formula, case, theory, remark, result
polar orthorhombic (Pca21) Hf0.5Zr0.5O2 with Y on 6.25% of the cation sites and compensating vacancies on 1.56% of the O sites, "(111) film at +2% biaxial strain, one quasi-random Hf15Zr15Y2O63 cell, uniform polarization reversal through the tetragonal structure", HSE06 on r²SCAN+rVV10 geometries, not checked against measurements, switching barrier 33.4 meV per formula unit
Pca2₁ HfO2 with Al on 12.5% and Nb on 12.5% of the cation sites, "zero stress, single Hf24Al4Nb4O64 SQS, homogeneous polarization switching via Pbcm, O ions crossing the cation planes", HSE06 on r²SCAN+rVV10 geometries, not checked against measurements, switching barrier 193.7 meV per formula unit
"polar orthorhombic (Pca2_1) Hf0.5Zr0.5O2, Y on 3.12% of cation sites, Gd on 3.12% of cation sites, compensating O vacancies on 1.56% of O sites", "no applied stress, one quasirandom Hf15Zr15YGdO63 supercell, lowest-energy route found for polarity inversion of 32 f.u., path unconstrained", DFT (LDA), not checked against measurements, switching barrier 36.6 meV per formula unit
ferroelectric Pca21-phase Hf0.5Zr0.5O2 with uncompensated V_O (1.56% of O sites), "(001) layer, -2% biaxial strain, one quasi-random Hf16Zr16O63 structure, lowest polarization-inversion path found with no constraint on the path, 32 formula units", HSE06 on r²SCAN+rVV10 geometries, not checked against measurements; the path passes a structure below both polar states; a path that begins at a vacancy wasn't tried, switching barrier 35.1 meV per formula unit
V-doped polar orthorhombic (Pca2_1) HfO2 with V on 12.5% of the cation sites and compensating vacancies on 3.12% of the cation sites, "stress-free, one SQS (Hf27V4O64), homogeneous switching, polar layers become spacers and spacers become polar", DFT-PBEsol, not checked against measurements, "switching barrier 59.4 meV per formula unit; energy of the reversed state relative to the start, with the dopants left in place 21.7 meV per formula unit; spontaneous polarization (half the charge switched along c) 45.1 μC/cm²"
Gd-doped wurtzite AlN with Gd on 33.3% of cation sites, "(0001) layer, +1% biaxial strain, one quasi-random Al32Gd16N48 structure, lowest polarization-inversion path found with no constraint on the path, 48 formula units", HSE06 on r²SCAN+rVV10 geometries, not checked against measurements, switching barrier 19.8 meV per formula unit
"w-AlN with 41.7% Sc on the cation sublattice, ordered as complete columns parallel to c", "stress-free conditions, Al28Sc20N48 computational cell, 48 formula units reversing polarization by the lowest-barrier unconstrained path located", DFT-PBEsol, not checked against measurements, switching barrier 38.0 meV per formula unit
Sc-doped wurtzite GaN with Sc on 16.7% of cation sites, "stress-free, one Ga40Sc8N48 SQS, homogeneous ferroelectric reversal along the path through the layered-hexagonal nonpolar reference", HSE06 on r²SCAN+rVV10 geometries, not checked against measurements, switching barrier 342.0 meV per formula unit
Si-alloyed polar Pca2₁ HfO2 with Si on 6.25% of cation sites, "zero stress, single Hf30Si2O64 SQS, homogeneous polarization switching via Pbcm, O ions crossing the cation planes", DFT-PBEsol, not checked against measurements, "switching barrier 192.0 meV per formula unit; energy of the reversed state relative to the start, with the dopants left in place 0.1 meV per formula unit; spontaneous polarization (half the charge switched along c) 80.2 μC/cm²"
"polar orthorhombic (Pca2_1) Hf0.5Zr0.5O2, Y on 3.12% of cation sites, Sc on 3.12% of cation sites, compensating O vacancies on 1.56% of O sites", "stress-free, one SQS (Hf15Zr15YScO63), homogeneous switching, polar layers become spacers and spacers become polar", DFT-r2SCAN, not checked against measurements; another path to the same state is lower, switching barrier 77.8 meV per formula unit
wurtzite AlN co-doped with Ca (12.5% of cation sites) and Hf (12.5% of cation sites), "no applied stress, one quasirandom Al36Ca6Hf6N48 supercell, lowest-energy route found for polarity inversion of 48 f.u., path unconstrained", r²SCAN+rVV10, not checked against measurements, switching barrier 61.4 meV per formula unit
"polar orthorhombic (Pca2_1) HfO2, Gd on 6.25% of cation sites, Ce on 3.12% of cation sites, compensating O vacancies on 1.56% of O sites", "zero stress, single Hf29Gd2CeO63 SQS, homogeneous polarization switching via Pbcm, O ions crossing the cation planes", DFT (LDA), not checked against measurements, "switching barrier 157.7 meV per formula unit; energy of the reversed state relative to the start, with the dopants left in place 17.5 meV per formula unit; spontaneous polarization (half the charge switched along c) 68.4 μC/cm²"
wurtzite Al0.75Sc0.25N:Ca (6.25% of cation sites) with compensating N vacancies (2.08% of N sites), "stress-free, one Al33Sc12Ca3N47 SQS, homogeneous ferroelectric reversal along the path through the layered-hexagonal nonpolar reference", DFT (LDA), not checked against measurements, "switching barrier 54.3 meV per formula unit; energy of the reversed state relative to the start, with the dopants left in place 17.0 meV per formula unit; spontaneous polarization (half the charge switched along c) 100.1 μC/cm²"
wurtzite Al0.75Sc0.25N with Zn on 4.17% of the cation sites and O on 4.17% of the anion sites, "stress-free, one quasi-random Al34Sc12Zn2N46O2 cell, lowest unconstrained path found for polarization reversal in 48 formula units", DFT-PBEsol, not checked against measurements, switching barrier 72.6 meV per formula unit
B-doped wurtzite Al0.75Sc0.25N with B on 8.33% of cation sites, "(0001) layer, -2% biaxial strain, one quasi-random Al32Sc12B4N48 structure, lowest polarization-inversion path found with no constraint on the path, 48 formula units", HSE06 on r²SCAN+rVV10 geometries, not checked against measurements, switching barrier 51.4 meV per formula unit
"ZrO2:Ba (Pca2₁, 3.12% cation-site substitution, 1.56% of O sites vacant for charge balance)", "Zr31BaO63 SQS (one configuration), (001) film strained biaxially by -2%, collective polarization reversal, anions crossing the cation planes, Pbcm-mediated", DFT (LDA), not checked against measurements, "switching barrier 112.5 meV per formula unit; energy of the reversed state relative to the start, with the dopants left in place -0.1 meV per formula unit; spontaneous polarization (half the charge switched along c) 62.4 μC/cm²"